First-principles data

- MgZn3SSe3 (P3m1), (11-20) surface, 7.9 Å film: PET-MAD-S 1.6 (machine-learned potential) γ_surf 0.40 J m⁻²
- WPt3Ni, (010) film, about 14 Å thick (on the ordered crystal's own axes), with Pd for the outermost Pt: LDA density of states N(E) averaged over approximately EF ± 0.2 eV 0.808 states/eV per atom
- Co7Ni2 (P-31m): EAM (force field) isotropic shear modulus μ (Hill approximation) 72.42 GPa, Hill-averaged Young's modulus 194.7 GPa, c11 309.4 GPa, c12 160.6 GPa, c13 139.8 GPa, c33 380.1 GPa
- Ba4AgZn (P4/mmm), Pd substitutional on Ag (Pd_{Ag}), doped with 11.1% palladium: LDA density of states N(E) averaged over approximately EF ± 0.4 eV 0.948 states/eV per atom
- Sb2Te3Se2 (Cm): LDA formation enthalpy 0.02 eV atom⁻¹
- Ir3Rh (Pm-3m): PBEsol density of states N(E) averaged over approximately EF ± 0.2 eV 1.021 states/eV per atom
- RuRhCoAl (P3m1), (11-20) face, 4.1 Å thin film: r2SCAN electron work function 4.24 eV
- InGa3P3As (R3m), (11-20) face, 9.9 Å thin film: PBEsol EA 4.33 eV
- CdHgSeTe (Pmc2_1), (010) face, 7.7 Å thin film: HSE06 ⟨dNN⟩ 2.684 angstrom, extent of the slab's atomic coordinates along the surface normal 5.713 angstrom, smallest interatomic separation 2.644 angstrom
- Pt2PdAl (P4/mbm), neutral antisite Pd on the Al sublattice (Pd_{Al}), 32-site supercell, all Δμ = 0 relative to the elemental phases: HSE06 (remark: doubtful: it includes the strain energy of another functional's geometry) defect formation enthalpy ΔHf 3.71 eV
- Fe2Te (P-3m1), two-dimensional (2D) nanosheet, 2 ML: LDA cleaving energy 0.35 J m⁻²
- CoIrF6 (R-3), Sb substitutional on Co (Sb_{Co}), site fraction 1/4: BEEF-vdW density of states N(E) averaged over approximately EF ± 0.4 eV 0.685 states/eV per atom, electron spin polarization in an energy window around EF -49.71 %, total spin moment per cell 12 Bohr magnetons, max. atomic spin moment ms 2.778 Bohr magnetons
- 4Hb-TaSe2 (P63/mmc), Au substituting for Ta (site 1 of 2), 6.25% Au: r2SCAN+D3(BJ) (remark: doubtful: the cells may differ in a second way, such as a distortion that only some of them made, so their differences needn't come from the stated change) density of states N(E) averaged over approximately EF ± 0.4 eV 0.512 states/eV per atom
- Hf3CSb (Cmcm), (100) face, 3.5 Å thin film: MACE-MPA-0 (machine-learned potential) γ_surf 1.88 J m⁻²
- Ni5Ge3 (P63/mcm), neutral Ni vacancy (5-fold site), 32-atom cell: r2SCAN mean radial shift ⟨Δr⟩ of the defect's first neighbours (negative if inward) -0.075 angstrom, maximum atomic displacement in the host lattice 0.187 angstrom
- Ti2MoCu (Fm-3m): EAM (force field) (remark: without LO-TO splitting) top zone-centre optical mode 240 cm⁻¹